1. Co3Ge3Ti2W(010) surface (Amm2), 10.5 Å slab: DFT-PBEsol mean nearest-neighbor separation 2.405 Å, film thickness measured between the outermost atomic centers 9.426 Å, minimum atomic pair distance r_min 2.314 Å
2. Ni3SbSn2(110) surface (Cmcm), 17.7 Å slab: DFT-r2SCAN mean nearest-neighbor separation 2.542 Å, film thickness measured between the outermost atomic centers 15.81 Å, minimum atomic pair distance r_min 2.509 Å
3. O3ReSr(110) surface (C2/m), 15.6 Å slab: DFT-r2SCAN mean nearest-neighbor separation 1.998 Å, film thickness measured between the outermost atomic centers 14.45 Å, minimum atomic pair distance r_min 1.787 Å
4. HfTiMo2N4 (C2/m), (010) surface, 7.2 Å film: DFT-r2SCAN mean nearest-neighbor separation 2.075 Å, film thickness measured between the outermost atomic centers 6.290 Å, minimum atomic pair distance r_min 2.014 Å
5. Al2BaMgSi(010) surface (Imm2), 9.2 Å slab: DFT-r2SCAN mean nearest-neighbor separation 2.787 Å, film thickness measured between the outermost atomic centers 7.251 Å, minimum atomic pair distance r_min 2.509 Å
6. Bi2Po2S (R-3m), nanosheet, 2 layers thick: HSE06+D3 mean nearest-neighbor separation 3.040 Å, thickness between the outermost atoms 17.25 Å, mean interlayer distance 10.16 Å
7. ordered Hg0.5Zn0.5S(010) surface (Pmc21), 13.8 Å slab: DFT-HSE06 mean nearest-neighbor separation 2.389 Å, film thickness measured between the outermost atomic centers 11.76 Å, minimum atomic pair distance r_min 2.355 Å
8. LuBiO3 (R3c), (11-20) surface, 8.8 Å film: DFT-HSE06 mean nearest-neighbor separation 2.114 Å, film thickness measured between the outermost atomic centers 8.290 Å, minimum atomic pair distance r_min 2.040 Å
9. BaF6Sn(001) surface (Fm-3m), 13.6 Å slab: DFT-HSE06 mean nearest-neighbor separation 2.044 Å, film thickness measured between the outermost atomic centers 13.01 Å, minimum atomic pair distance r_min 1.919 Å
10. CoMo4Ta5(110) surface (P4/mmm), 4.5 Å slab: DFT-r2SCAN mean nearest-neighbor separation 2.558 Å, film thickness measured between the outermost atomic centers 2.126 Å, minimum atomic pair distance r_min 2.409 Å
11. CCaO3-IIIb(001) surface, 12.4 Å slab: DFT-PBEsol mean nearest-neighbor separation 1.486 Å, film thickness measured between the outermost atomic centers 10.87 Å, minimum atomic pair distance r_min 1.267 Å
12. Ga2TeSe (P63mc), sheet, 1 layer: HSE06+D3 mean nearest-neighbor separation 2.509 Å, thickness between the outermost atoms 4.859 Å, cell parameter a 3.923 Å
13. CuSbSe(010) surface (Pnma), 10.2 Å slab: DFT-r2SCAN mean nearest-neighbor separation 2.429 Å, film thickness measured between the outermost atomic centers 8.717 Å, minimum atomic pair distance r_min 2.330 Å
14. ordered As2S1.5Te1.5 (Cm), nanosheet, 2 layers thick: rev-vdW-DF2 mean nearest-neighbor separation 2.557 Å, thickness between the outermost atoms 16.52 Å, mean interlayer distance 9.578 Å
15. ordered Ta0.25Nb0.75Ru(110) surface (P4/mmm), 8.6 Å slab: DFT-r2SCAN mean nearest-neighbor separation 2.636 Å, film thickness measured between the outermost atomic centers 6.804 Å, minimum atomic pair distance r_min 2.554 Å
16. Bi2MgO6(001) surface (P42/mnm), 9.8 Å slab: DFT-HSE06 mean nearest-neighbor separation 2.025 Å, film thickness measured between the outermost atomic centers 8.554 Å, minimum atomic pair distance r_min 1.947 Å
17. CdSSeZn(100) surface (Pmn21), 4.0 Å slab: DFT-HSE06 mean nearest-neighbor separation 2.345 Å, film thickness measured between the outermost atomic centers 2.373 Å, minimum atomic pair distance r_min 2.265 Å
18. As2CoRh(010) surface (P21/m), 5.3 Å slab: DFT-r2SCAN mean nearest-neighbor separation 2.285 Å, film thickness measured between the outermost atomic centers 3.662 Å, minimum atomic pair distance r_min 2.221 Å
19. Au8Ga2Mg(110) surface (C2/m), 7.7 Å slab: DFT-PBEsol mean nearest-neighbor separation 2.592 Å, film thickness measured between the outermost atomic centers 6.957 Å, minimum atomic pair distance r_min 2.519 Å
20. ScAgZn2 (F-43m), (110) surface, 11.3 Å film: DFT-r2SCAN mean nearest-neighbor separation 2.716 Å, film thickness measured between the outermost atomic centers 9.717 Å, minimum atomic pair distance r_min 2.635 Å
21. La2Cu6P3 (P-62m), (10-10) surface, 12.4 Å film: DFT-r2SCAN mean nearest-neighbor separation 2.445 Å, film thickness measured between the outermost atomic centers 10.69 Å, minimum atomic pair distance r_min 2.260 Å
22. As2BaCaZn(110) surface (Cmc21), 12.5 Å slab: DFT-PBEsol mean nearest-neighbor separation 2.706 Å, film thickness measured between the outermost atomic centers 11.88 Å, minimum atomic pair distance r_min 2.438 Å
23. Au2ZnAl2 (Pmmn), (010) surface, 10.8 Å film: DFT-r2SCAN mean nearest-neighbor separation 2.575 Å, film thickness measured between the outermost atomic centers 8.851 Å, minimum atomic pair distance r_min 2.529 Å
24. Al4Cu2Fe(0001) surface (R-3m), 6.6 Å slab: DFT-PBEsol mean nearest-neighbor separation 2.478 Å, film thickness measured between the outermost atomic centers 4.922 Å, minimum atomic pair distance r_min 2.461 Å
25. O5SeU (P21/m), nanosheet, 1 layer thick: r²SCAN+D3(BJ) mean nearest-neighbor separation 1.726 Å, thickness between the outermost atoms 3.217 Å, cell parameter a 4.306 Å, lattice parameter b 9.526 Å
26. PtSeTe (P-3m1), nanosheet, 1 layer thick: rev-vdW-DF2 mean nearest-neighbor separation 2.616 Å, thickness between the outermost atoms 8.158 Å, cell parameter a 3.904 Å
27. MoSi2 (Pnma), (001) surface, 16.7 Å film: DFT-r2SCAN mean nearest-neighbor separation 2.489 Å, film thickness measured between the outermost atomic centers 15.25 Å, minimum atomic pair distance r_min 2.420 Å
28. BaCaGe2Zn2(11-20) surface (P-3m1), 6.5 Å slab: DFT-PBEsol mean nearest-neighbor separation 2.708 Å, film thickness measured between the outermost atomic centers 4.684 Å, minimum atomic pair distance r_min 2.461 Å
29. CoCrMnSi(110) surface (F-43m), 4.0 Å slab: DFT-PBEsol (remark: doubtful) mean nearest-neighbor separation 2.368 Å, film thickness measured between the outermost atomic centers 2.170 Å, minimum atomic pair distance r_min 2.331 Å
30. Pd2Se2Y7(010) surface (Imm2), 22.7 Å slab: DFT-r2SCAN mean nearest-neighbor separation 2.886 Å, film thickness measured between the outermost atomic centers 21.38 Å, minimum atomic pair distance r_min 2.718 Å
31. Sc2SbSe (P-6m2), (11-20) surface, 5.9 Å film: DFT-r2SCAN mean nearest-neighbor separation 2.730 Å, film thickness measured between the outermost atomic centers 4.431 Å, minimum atomic pair distance r_min 2.678 Å
32. CuGa2Sc2(010) surface (C2/m), 6.2 Å slab: DFT-r2SCAN mean nearest-neighbor separation 2.587 Å, film thickness measured between the outermost atomic centers 4.563 Å, minimum atomic pair distance r_min 2.353 Å